Relaxed structures from a DFT study of these cases:
- tetrakis(dimethylamido)hafnium adsorbed on bare Ru(10-10)
- the reaction Hf(NMe2)4 → C8H23HfN4* + H* (by C-H scission; Hf(NMe2)4 = tetrakis(dimethylamido)hafnium) on bare Ru(10-10)
- the reaction Hf(NMe2)4 → Hf(NMe2)3* + NMe2* (Hf(NMe2)4 = tetrakis(dimethylamido)hafnium) on bare Ru(10-10)

They can include metastable forms and reference structures, such as a clean host or a free molecule. Learned potentials proposed many of the starting structures, and made any amorphous part.

A slab (Ru64), relaxed in r2SCAN+rVV10 with the first 32 atoms held:
64
Lattice="10.788 0 0 -5.394 8.5036 0 0 0 30" pbc="T T F"
Ru 0 1.063 6
Ru 2.697 1.063 6
Ru 5.394 1.063 6
Ru 8.091 1.063 6
Ru -2.697 5.315 6
Ru 0 5.315 6
Ru 2.697 5.315 6
Ru 5.394 5.315 6
Ru -1.349 3.189 6.779
Ru 1.349 3.189 6.779
Ru 4.046 3.189 6.779
Ru 6.743 3.189 6.779
Ru -4.045 7.441 6.779
Ru -1.348 7.441 6.779
Ru 1.349 7.441 6.779
Ru 4.046 7.441 6.779
Ru 1.349 1.063 8.336
Ru 4.045 1.063 8.336
Ru 6.743 1.063 8.336
Ru 9.44 1.063 8.336
Ru -1.349 5.315 8.336
Ru 1.349 5.315 8.336
Ru 4.046 5.315 8.336
Ru 6.743 5.315 8.336
Ru 0 3.189 9.114
Ru 2.697 3.189 9.114
Ru 5.394 3.189 9.114
Ru 8.091 3.189 9.114
Ru -2.697 7.441 9.114
Ru 0 7.441 9.114
Ru 2.697 7.441 9.114
Ru 5.394 7.441 9.114
Ru 0 1.062 10.698
Ru 2.697 1.064 10.699
Ru 5.394 1.063 10.699
Ru 8.091 1.063 10.699
Ru -2.697 5.315 10.699
Ru 0 5.314 10.699
Ru 2.697 5.315 10.699
Ru 5.394 5.314 10.698
Ru -1.348 3.189 11.468
Ru 1.349 3.189 11.469
Ru 4.046 3.189 11.469
Ru 6.743 3.189 11.469
Ru -4.046 7.441 11.469
Ru -1.349 7.441 11.468
Ru 1.349 7.441 11.469
Ru 4.045 7.441 11.469
Ru 1.349 1.063 13.011
Ru 4.045 1.063 13.011
Ru 6.742 1.063 13.011
Ru 9.439 1.063 13.01
Ru -1.348 5.315 13.011
Ru 1.349 5.315 13.011
Ru 4.046 5.315 13.01
Ru 6.742 5.315 13.011
Ru 0 3.188 13.693
Ru 2.697 3.189 13.694
Ru 5.394 3.187 13.693
Ru 8.091 3.19 13.694
Ru -2.698 7.441 13.693
Ru 0.001 7.44 13.693
Ru 2.697 7.442 13.694
Ru 5.394 7.44 13.694

A slab (C8H24HfN4Ru64, net moment 0.2 μB), relaxed in r2SCAN+rVV10 with the first 32 atoms held:
101
Lattice="10.788 0 0 -5.394 8.5036 0 0 0 30" pbc="T T F"
Ru 0 1.063 6
Ru 2.697 1.063 6
Ru 5.394 1.063 6
Ru 8.091 1.063 6
Ru -2.697 5.315 6
Ru 0 5.315 6
Ru 2.697 5.315 6
Ru 5.394 5.315 6
Ru -1.348 3.189 6.779
Ru 1.348 3.189 6.779
Ru 4.045 3.189 6.779
Ru 6.743 3.189 6.779
Ru -4.045 7.441 6.779
Ru -1.348 7.441 6.779
Ru 1.348 7.441 6.779
Ru 4.045 7.441 6.779
Ru 1.348 1.063 8.336
Ru 4.045 1.063 8.336
Ru 6.743 1.063 8.336
Ru 9.44 1.063 8.336
Ru -1.348 5.315 8.336
Ru 1.348 5.315 8.336
Ru 4.045 5.315 8.336
Ru 6.743 5.315 8.336
Ru 0 3.189 9.114
Ru 2.697 3.189 9.114
Ru 5.394 3.189 9.114
Ru 8.091 3.189 9.114
Ru -2.697 7.441 9.114
Ru 0 7.441 9.114
Ru 2.697 7.441 9.114
Ru 5.394 7.441 9.114
Ru 0.003 1.052 10.71
Ru 2.697 1.06 10.704
Ru 5.398 1.057 10.703
Ru 8.094 1.07 10.703
Ru -2.696 5.319 10.697
Ru 0 5.312 10.702
Ru 2.699 5.317 10.707
Ru 5.393 5.328 10.696
Ru -1.347 3.187 11.459
Ru 1.337 3.178 11.472
Ru 4.049 3.186 11.464
Ru 6.745 3.194 11.46
Ru -4.033 7.433 11.477
Ru -1.349 7.435 11.468
Ru 1.358 7.446 11.487
Ru 4.049 7.447 11.479
Ru 1.345 1.022 13.018
Ru 4.041 1.077 12.998
Ru 6.764 1.092 13.004
Ru 9.43 1.085 13.019
Ru -1.347 5.294 12.999
Ru 1.348 5.303 13.001
Ru 4.028 5.312 12.983
Ru 6.709 5.314 12.986
Ru 0.022 3.176 13.691
Ru 2.678 3.184 13.675
Ru 5.358 3.166 13.686
Ru 0.023 7.444 13.67
Ru 2.693 7.452 13.685
Ru 8.063 3.266 13.794
Ru -2.626 7.423 13.777
Ru 5.361 7.412 13.816
H -0.05 7.8 15.618
H 3.984 5.076 15.75
Hf -3.648 5.879 15.849
H -0.572 6.053 15.825
H 3.04 6.569 15.823
N 7.78 3.701 15.873
N 5.153 6.847 15.889
N -2.159 7.471 15.898
H 5.759 3.024 15.981
H 2.148 0.773 16.113
C -0.775 7.08 16.129
H 3.881 0.952 16.187
H 6.982 1.755 16.195
H -0.954 4.072 16.234
C 3.957 6.068 16.21
H 0.4 0.312 16.367
C 6.753 2.803 16.42
C 3.05 0.302 16.491
H 9.467 0.025 16.56
H -1.467 2.418 16.566
C -1.772 3.469 16.637
C 5.065 8.08 16.694
H -0.476 7.202 17.18
H 3.829 5.979 17.296
H 6.668 2.921 17.507
H 3.015 0.248 17.586
H -1.922 3.731 17.695
H 5.222 7.856 17.757
H 5.397 4.696 17.922
N -3.621 5.859 17.941
H -1.876 6.898 18.488
C 6.084 5.179 18.621
C -2.735 6.408 18.938
H 5.487 5.873 19.238
H 6.456 4.395 19.301
H -2.35 5.623 19.61
H -3.245 7.145 19.581

A slab (C8H24HfN4Ru64, net moment 0.2 μB), relaxed in r2SCAN+rVV10 with the first 32 atoms held:
101
Lattice="10.788 0 0 -5.394 8.5036 0 0 0 30" pbc="T T F"
Ru 0 1.063 6
Ru 2.697 1.063 6
Ru 5.394 1.063 6
Ru 8.091 1.063 6
Ru -2.697 5.315 6
Ru 0 5.315 6
Ru 2.697 5.315 6
Ru 5.394 5.315 6
Ru -1.348 3.189 6.779
Ru 1.348 3.189 6.779
Ru 4.045 3.189 6.779
Ru 6.743 3.189 6.779
Ru -4.045 7.441 6.779
Ru -1.348 7.441 6.779
Ru 1.348 7.441 6.779
Ru 4.045 7.441 6.779
Ru 1.348 1.063 8.336
Ru 4.045 1.063 8.336
Ru 6.743 1.063 8.336
Ru 9.44 1.063 8.336
Ru -1.348 5.315 8.336
Ru 1.348 5.315 8.336
Ru 4.045 5.315 8.336
Ru 6.743 5.315 8.336
Ru 0 3.189 9.114
Ru 2.697 3.189 9.114
Ru 5.394 3.189 9.114
Ru 8.091 3.189 9.114
Ru -2.697 7.441 9.114
Ru 0 7.441 9.114
Ru 2.697 7.441 9.114
Ru 5.394 7.441 9.114
Ru 0.001 1.053 10.71
Ru 2.697 1.062 10.703
Ru 5.397 1.058 10.703
Ru 8.095 1.07 10.703
Ru -2.695 5.321 10.697
Ru 0 5.307 10.702
Ru 2.699 5.319 10.708
Ru 5.392 5.325 10.695
Ru -1.351 3.188 11.466
Ru 1.338 3.176 11.475
Ru 4.046 3.187 11.465
Ru 6.749 3.196 11.465
Ru -4.036 7.433 11.472
Ru -1.347 7.433 11.465
Ru 1.355 7.443 11.484
Ru 4.052 7.445 11.478
Ru 1.344 1.017 13.018
Ru 4.044 1.071 12.992
Ru 6.77 1.083 12.999
Ru 9.432 1.074 13.017
Ru -1.341 5.299 13.007
Ru 1.347 5.305 13.006
Ru 4.022 5.316 12.988
Ru 6.707 5.323 12.988
Ru 0.022 3.166 13.689
Ru 2.673 3.188 13.672
Ru 5.363 3.156 13.676
Ru 0.034 7.438 13.668
Ru 2.689 7.463 13.685
Ru 8.052 3.306 13.787
Ru -2.621 7.428 13.77
Ru 5.366 7.39 13.826
H 3.898 0.993 15.834
H 5.659 3.006 15.78
H 4.358 4.87 15.785
H -0.036 7.551 15.769
N 7.705 3.621 15.908
Hf -3.595 5.841 15.87
N 5.233 6.803 15.893
N -2.187 7.51 15.884
H 6.836 1.677 15.996
H -0.769 5.925 15.967
H 3.215 6.161 16.102
H 2.182 0.84 16.168
C 6.612 2.712 16.279
H -1.008 3.805 16.271
C 4.237 5.815 16.327
C -0.881 6.974 16.25
H 0.261 0.32 16.387
C 3.152 0.391 16.371
H 9.162 2.157 16.387
H 3.948 8.384 16.407
C -1.856 3.204 16.612
C 4.958 8.03 16.653
H -0.701 7.078 17.33
H 3.378 0.438 17.443
H 6.377 2.735 17.35
H 4.33 5.643 17.408
H -1.945 3.318 17.698
H 5.004 7.837 17.731
N -3.556 5.842 17.983
H -3.591 7.957 18.112
H 7.097 3.796 18.52
C -3.492 7.08 18.741
C 7.135 4.782 18.965
H -2.544 7.165 19.299
H -4.298 7.126 19.491
H 6.234 4.898 19.59
H -2.793 4.797 19.656

A slab (C8H24HfN4Ru64, net moment 1.6 μB), relaxed in r2SCAN+rVV10 with the first 32 atoms held:
101
Lattice="10.788 0 0 -5.394 8.5036 0 0 0 30" pbc="T T F"
Ru 0 1.063 6
Ru 2.697 1.063 6
Ru 5.394 1.063 6
Ru 8.091 1.063 6
Ru -2.697 5.315 6
Ru 0 5.315 6
Ru 2.697 5.315 6
Ru 5.394 5.315 6
Ru -1.348 3.189 6.779
Ru 1.348 3.189 6.779
Ru 4.045 3.189 6.779
Ru 6.743 3.189 6.779
Ru -4.045 7.441 6.779
Ru -1.348 7.441 6.779
Ru 1.348 7.441 6.779
Ru 4.045 7.441 6.779
Ru 1.348 1.063 8.336
Ru 4.045 1.063 8.336
Ru 6.743 1.063 8.336
Ru 9.44 1.063 8.336
Ru -1.348 5.315 8.336
Ru 1.348 5.315 8.336
Ru 4.045 5.315 8.336
Ru 6.743 5.315 8.336
Ru 0 3.189 9.114
Ru 2.697 3.189 9.114
Ru 5.394 3.189 9.114
Ru 8.091 3.189 9.114
Ru -2.697 7.441 9.114
Ru 0 7.441 9.114
Ru 2.697 7.441 9.114
Ru 5.394 7.441 9.114
Ru -0.004 1.056 10.69
Ru 2.701 1.071 10.69
Ru 5.395 1.071 10.712
Ru 8.09 1.055 10.712
Ru -2.7 5.312 10.706
Ru 0.002 5.318 10.706
Ru 2.696 5.309 10.709
Ru 5.394 5.32 10.709
Ru -1.351 3.188 11.467
Ru 1.335 3.184 11.482
Ru 4.041 3.189 11.473
Ru 6.736 3.196 11.497
Ru -4.034 7.447 11.483
Ru -1.346 7.443 11.468
Ru 1.354 7.433 11.497
Ru 4.052 7.44 11.474
Ru 1.348 1.065 12.972
Ru 4.048 1.068 12.996
Ru 6.743 1.062 13.009
Ru 9.437 1.06 12.997
Ru -1.349 5.315 12.984
Ru 1.358 5.294 13.015
Ru 4.045 5.314 13.017
Ru 6.732 5.335 13.015
Ru -0.033 3.21 13.704
Ru 5.397 3.199 13.709
Ru 8.087 3.181 13.675
Ru -2.664 7.421 13.703
Ru 2.695 7.428 13.708
Ru 0.004 7.45 13.678
Ru 2.704 3.17 13.788
Ru 5.386 7.457 13.784
H -2.434 6.762 15.543
H -0.277 3.866 15.55
Hf 1.342 1.059 15.698
H 8.932 0.548 15.849
H 4.949 3.33 15.797
H 3.134 7.283 15.776
H 4.541 1.566 15.859
N 2.853 2.847 15.877
N 5.228 7.774 15.875
H -1.812 3.019 16.027
H -0.899 7.613 16.022
C 4.24 2.551 16.212
C 3.838 8.065 16.199
H 1.479 4.394 16.336
H 6.604 6.23 16.342
C -0.78 3.277 16.373
C -1.93 7.35 16.368
H 3.164 4.858 16.471
H 4.919 5.761 16.46
C 2.458 4.038 16.64
C 5.621 6.582 16.638
N -0.015 2.162 16.818
N -2.698 8.459 16.821
H -0.897 4.057 17.148
H -1.809 6.566 17.137
H 4.411 2.608 17.297
H 3.657 8 17.282
H 2.439 3.809 17.715
H 5.63 6.808 17.714
C 3.028 0.323 18.182
C -0.356 1.782 18.173
H 4.107 0.493 18.313
H 9.352 1.614 18.296
H 0.149 0.852 18.453
H 2.519 1.249 18.468
H -0.061 2.556 18.901
H -2.663 8.045 18.9

A slab (C8H24HfN4Ru64, net moment 1 μB), relaxed in r2SCAN+rVV10 with the first 32 atoms held:
101
Lattice="10.788 0 0 -5.394 8.5036 0 0 0 30" pbc="T T F"
Ru 0 1.063 6
Ru 2.697 1.063 6
Ru 5.394 1.063 6
Ru 8.091 1.063 6
Ru -2.697 5.315 6
Ru 0 5.315 6
Ru 2.697 5.315 6
Ru 5.394 5.315 6
Ru -1.348 3.189 6.779
Ru 1.348 3.189 6.779
Ru 4.045 3.189 6.779
Ru 6.743 3.189 6.779
Ru -4.045 7.441 6.779
Ru -1.348 7.441 6.779
Ru 1.348 7.441 6.779
Ru 4.045 7.441 6.779
Ru 1.348 1.063 8.336
Ru 4.045 1.063 8.336
Ru 6.743 1.063 8.336
Ru 9.44 1.063 8.336
Ru -1.348 5.315 8.336
Ru 1.348 5.315 8.336
Ru 4.045 5.315 8.336
Ru 6.743 5.315 8.336
Ru 0 3.189 9.114
Ru 2.697 3.189 9.114
Ru 5.394 3.189 9.114
Ru 8.091 3.189 9.114
Ru -2.697 7.441 9.114
Ru 0 7.441 9.114
Ru 2.697 7.441 9.114
Ru 5.394 7.441 9.114
Ru -0.002 1.064 10.696
Ru 2.694 1.064 10.704
Ru 5.389 1.06 10.704
Ru 8.087 1.06 10.696
Ru -2.698 5.319 10.707
Ru -0.001 5.309 10.702
Ru 2.696 5.315 10.71
Ru 5.392 5.322 10.702
Ru -1.359 3.183 11.463
Ru 1.343 3.187 11.473
Ru 4.04 3.194 11.486
Ru 6.738 3.189 11.462
Ru -4.049 7.444 11.471
Ru -1.349 7.433 11.481
Ru 1.348 7.436 11.473
Ru 4.043 7.448 11.466
Ru 1.361 1.066 13.002
Ru 4.05 1.057 13.005
Ru 6.735 1.058 12.991
Ru 9.418 1.067 12.995
Ru -1.321 5.29 13.006
Ru 1.342 5.314 13.011
Ru 4.063 5.344 13.011
Ru 6.727 5.311 12.996
Ru 2.717 3.204 13.696
Ru 5.393 3.192 13.675
Ru 8.072 3.204 13.686
Ru -2.673 7.415 13.697
Ru 0.024 7.437 13.695
Ru 2.683 7.447 13.717
Ru 0.002 3.124 13.784
Ru 5.418 7.506 13.78
H -3.132 6.459 15.612
H 2.276 2.357 15.809
H -3.01 8.269 15.807
H 7.676 2.783 15.882
N 0.257 3.027 15.873
H 2.061 4.143 15.945
N 5.802 7.479 15.875
Hf -0.581 0.96 16.03
H 6.362 1.6 15.959
C -3.553 7.361 16.126
C 1.662 3.162 16.259
H 5.594 5.416 16.285
H 4.086 6.314 16.282
H -1.56 3.996 16.376
H -0.141 5.034 16.409
C 7.284 1.931 16.468
N 8.248 0.869 16.578
C -0.503 4.024 16.642
C 5.135 6.37 16.574
H 1.502 7.753 16.713
H -3.325 7.209 17.187
H 1.788 3.088 17.347
C 2.271 8.264 17.315
H 7.008 2.332 17.458
H 3.029 7.535 17.6
H -0.39 3.833 17.717
H 5.219 6.504 17.662
H 2.076 0.754 17.824
N -0.012 1.019 18.053
H 7.186 0.113 18.24
C 1.315 0.827 18.599
H 8.886 1.591 18.79
C 9.885 1.352 19.148
H -4.013 8.421 19.221
H 1.603 1.667 19.252
H -0.53 2.221 19.715
H 9.801 0.524 19.871

A slab (C8H24HfN4Ru64, net moment 1.3 μB), relaxed in r2SCAN+rVV10 with the first 32 atoms held:
101
Lattice="10.788 0 0 -5.394 8.5036 0 0 0 30" pbc="T T F"
Ru 0 1.063 6
Ru 2.697 1.063 6
Ru 5.394 1.063 6
Ru 8.091 1.063 6
Ru -2.697 5.315 6
Ru 0 5.315 6
Ru 2.697 5.315 6
Ru 5.394 5.315 6
Ru -1.348 3.189 6.779
Ru 1.348 3.189 6.779
Ru 4.045 3.189 6.779
Ru 6.743 3.189 6.779
Ru -4.045 7.441 6.779
Ru -1.348 7.441 6.779
Ru 1.348 7.441 6.779
Ru 4.045 7.441 6.779
Ru 1.348 1.063 8.336
Ru 4.045 1.063 8.336
Ru 6.743 1.063 8.336
Ru 9.44 1.063 8.336
Ru -1.348 5.315 8.336
Ru 1.348 5.315 8.336
Ru 4.045 5.315 8.336
Ru 6.743 5.315 8.336
Ru 0 3.189 9.114
Ru 2.697 3.189 9.114
Ru 5.394 3.189 9.114
Ru 8.091 3.189 9.114
Ru -2.697 7.441 9.114
Ru 0 7.441 9.114
Ru 2.697 7.441 9.114
Ru 5.394 7.441 9.114
Ru 0 1.063 10.708
Ru 2.697 1.059 10.699
Ru 5.394 1.063 10.705
Ru 8.092 1.068 10.699
Ru -2.697 5.315 10.697
Ru 0.001 5.315 10.696
Ru 2.697 5.315 10.709
Ru 5.394 5.315 10.696
Ru -1.347 3.197 11.468
Ru 1.345 3.188 11.472
Ru 4.05 3.188 11.476
Ru 6.745 3.196 11.47
Ru -4.046 7.433 11.469
Ru -1.351 7.433 11.47
Ru 1.344 7.442 11.476
Ru 4.05 7.442 11.472
Ru 1.363 1.059 13
Ru 4.027 1.063 12.992
Ru 6.761 1.063 12.992
Ru 9.425 1.068 13
Ru -1.331 5.314 13.016
Ru 1.351 5.318 13.007
Ru 4.045 5.313 13.007
Ru 6.727 5.316 13.015
Ru 0.018 3.172 13.693
Ru 2.694 3.191 13.688
Ru 5.375 3.166 13.694
Ru 2.701 7.439 13.688
Ru 0.02 7.464 13.695
Ru 5.375 7.459 13.693
Ru 8.086 3.25 13.762
Ru -2.69 7.38 13.764
N 7.987 2.985 15.837
H 0.473 4.42 15.821
Hf -2.674 5.315 15.842
H 4.969 6.208 15.809
N -2.569 7.647 15.837
H 4.155 0.794 15.872
H 6.656 1.336 15.881
H 5.862 2.949 15.927
H -0.442 7.686 15.913
H 9.008 1.149 16.133
H -0.736 2.575 16.095
H -4.631 8.061 16.104
H 1.811 0.98 16.152
C 6.738 2.363 16.266
C -1.318 8.271 16.256
C 9.077 2.207 16.427
C -3.655 8.423 16.437
C 0.342 4.819 16.835
C 5.096 5.811 16.825
H 4.365 4.991 16.919
H 1.074 5.638 16.934
N -1.006 5.288 17.047
N 6.443 5.345 17.042
H 6.676 2.326 17.363
H -1.246 8.306 17.352
H 9.043 2.278 17.525
H 4.806 6.598 17.541
H -3.618 8.343 17.534
H 0.626 4.032 17.554
C 6.557 4.783 18.375
C -1.122 5.854 18.378
H 7.521 4.287 18.521
H -2.085 6.351 18.521
H 5.769 4.037 18.558
H -0.334 6.601 18.558
H -1.021 5.086 19.161
H 6.455 5.553 19.156

A slab (C8H24HfN4Ru64, net moment 0.9 μB), relaxed in r2SCAN+rVV10 with the first 32 atoms held:
101
Lattice="10.788 0 0 -5.394 8.5036 0 0 0 30" pbc="T T F"
Ru 0 1.063 6
Ru 2.697 1.063 6
Ru 5.394 1.063 6
Ru 8.091 1.063 6
Ru -2.697 5.315 6
Ru 0 5.315 6
Ru 2.697 5.315 6
Ru 5.394 5.315 6
Ru -1.348 3.189 6.779
Ru 1.348 3.189 6.779
Ru 4.045 3.189 6.779
Ru 6.743 3.189 6.779
Ru -4.045 7.441 6.779
Ru -1.348 7.441 6.779
Ru 1.348 7.441 6.779
Ru 4.045 7.441 6.779
Ru 1.348 1.063 8.336
Ru 4.045 1.063 8.336
Ru 6.743 1.063 8.336
Ru 9.44 1.063 8.336
Ru -1.348 5.315 8.336
Ru 1.348 5.315 8.336
Ru 4.045 5.315 8.336
Ru 6.743 5.315 8.336
Ru 0 3.189 9.114
Ru 2.697 3.189 9.114
Ru 5.394 3.189 9.114
Ru 8.091 3.189 9.114
Ru -2.697 7.441 9.114
Ru 0 7.441 9.114
Ru 2.697 7.441 9.114
Ru 5.394 7.441 9.114
Ru -0.008 1.074 10.688
Ru 2.694 1.055 10.695
Ru 5.39 1.064 10.702
Ru 8.091 1.068 10.712
Ru -2.697 5.32 10.704
Ru -0.001 5.309 10.697
Ru 2.694 5.316 10.701
Ru 5.394 5.311 10.705
Ru -1.352 3.188 11.468
Ru 1.355 3.184 11.473
Ru 4.039 3.188 11.475
Ru 6.741 3.192 11.485
Ru -1.348 7.437 11.467
Ru 1.345 7.434 11.485
Ru 4.048 7.444 11.468
Ru -4.062 7.453 11.478
Ru 1.336 1.076 12.993
Ru 4.052 1.06 12.997
Ru 6.732 1.061 13.005
Ru 9.441 1.078 12.997
Ru -1.356 5.29 12.985
Ru 1.364 5.289 12.983
Ru 4.045 5.314 13.004
Ru 6.751 5.338 13.013
Ru 2.723 3.183 13.706
Ru 5.395 3.187 13.687
Ru 8.058 3.187 13.695
Ru 0.013 7.402 13.685
Ru 5.386 7.433 13.706
Ru 2.705 7.455 13.674
Ru -2.667 7.475 13.77
Ru -0.011 3.204 13.884
H -0.021 4.591 15.326
H -0.304 6.921 15.728
H 4.26 7.561 15.748
H 4.808 0.204 15.836
Hf 1.607 0.843 15.777
H 4.771 2.212 15.76
N -0.007 2.509 15.886
N -2.355 7.547 15.871
H 9.104 1.235 15.981
H -2.193 5.452 16.127
H 8.71 2.953 16.159
C 0.31 3.891 16.18
C -0.948 7.739 16.175
H 1.375 4.064 16.309
H -3.828 6.091 16.291
C -1.334 2.172 16.408
C -2.782 6.295 16.509
C 4.319 2.51 16.719
N 2.928 2.108 16.786
H 4.425 3.601 16.812
C 4.601 7.466 16.801
H -0.27 4.282 17.024
H 4.768 6.391 16.98
N -5.004 8.248 17.039
H -0.752 7.662 17.256
H 3.75 7.778 17.433
H -1.297 2.075 17.503
H 4.919 2.05 17.522
H -2.64 6.358 17.597
C 2.389 2.566 18.06
H 1.327 2.323 18.163
H 2.49 3.655 18.174
C -4.61 8.132 18.428
H 1.78 0.047 18.599
H 6.212 7.079 18.748
H 2.918 2.103 18.907
H 0.083 0.147 19.105

A slab (C8H24HfN4Ru64, net moment 1.1 μB), relaxed in r2SCAN+rVV10 with the first 32 atoms held:
101
Lattice="10.788 0 0 -5.394 8.5036 0 0 0 30" pbc="T T F"
Ru 0 1.063 6
Ru 2.697 1.063 6
Ru 5.394 1.063 6
Ru 8.091 1.063 6
Ru -2.697 5.315 6
Ru 0 5.315 6
Ru 2.697 5.315 6
Ru 5.394 5.315 6
Ru -1.348 3.189 6.779
Ru 1.348 3.189 6.779
Ru 4.045 3.189 6.779
Ru 6.743 3.189 6.779
Ru -4.045 7.441 6.779
Ru -1.348 7.441 6.779
Ru 1.348 7.441 6.779
Ru 4.045 7.441 6.779
Ru 1.348 1.063 8.336
Ru 4.045 1.063 8.336
Ru 6.743 1.063 8.336
Ru 9.44 1.063 8.336
Ru -1.348 5.315 8.336
Ru 1.348 5.315 8.336
Ru 4.045 5.315 8.336
Ru 6.743 5.315 8.336
Ru 0 3.189 9.114
Ru 2.697 3.189 9.114
Ru 5.394 3.189 9.114
Ru 8.091 3.189 9.114
Ru -2.697 7.441 9.114
Ru 0 7.441 9.114
Ru 2.697 7.441 9.114
Ru 5.394 7.441 9.114
Ru 0 1.071 10.709
Ru 2.691 1.066 10.707
Ru 5.394 1.058 10.706
Ru 8.092 1.067 10.707
Ru -2.704 5.306 10.704
Ru -0.012 5.311 10.675
Ru 2.695 5.318 10.694
Ru 5.394 5.321 10.702
Ru -1.348 3.191 11.475
Ru 1.347 3.202 11.476
Ru 4.039 3.184 11.473
Ru 6.713 3.176 11.457
Ru -1.351 7.442 11.461
Ru 1.359 7.431 11.483
Ru 4.04 7.432 11.481
Ru -4.042 7.45 11.477
Ru 6.775 1.038 13.018
Ru 9.45 1.049 13.001
Ru 1.344 1.106 13.015
Ru 4.047 1.053 13.007
Ru -1.359 5.341 12.985
Ru 1.313 5.312 12.979
Ru 4.036 5.3 12.987
Ru 6.757 5.3 12.985
Ru 5.397 3.189 13.684
Ru 8.122 3.172 13.698
Ru -2.676 7.446 13.679
Ru 5.429 7.444 13.687
Ru -0.003 7.469 13.721
Ru -0.091 3.229 13.808
Ru 2.732 3.182 13.776
Ru 2.746 7.402 13.84
N -1.536 3.245 15.436
H 5.133 5.92 15.478
Hf 1.943 5.299 15.564
H 9.425 1.171 15.668
H -1.798 5.315 15.735
H 5.034 3.863 15.768
N 2.966 3.389 15.938
H 5.315 7.683 15.864
N 3.325 6.903 15.999
C 4.766 6.735 16.114
H 4.671 2.164 16.23
H -0.541 7.332 16.23
H 2.372 1.391 16.337
C 9.189 2.053 16.263
C -1.911 4.378 16.279
C 4.356 3.209 16.353
H 1.085 2.59 16.472
H 7.826 4.277 16.586
H 8.178 1.936 16.675
C 2.145 2.412 16.67
H 1.951 8.255 16.88
H -0.897 2.124 17.11
N 0.659 5.83 17.079
H 5.077 6.507 17.145
C 2.89 7.762 17.115
H -1.286 4.4 17.176
C -0.305 6.893 17.211
H 9.036 0.017 17.329
H 4.505 3.489 17.409
H -1.253 6.548 17.652
H 2.329 2.481 17.752
H 0.073 7.701 17.859
H 2.766 7.171 18.03
H 1.802 4.545 18.303
C 0.955 5.238 18.368
H 0.104 4.671 18.779
H 1.22 6.004 19.114
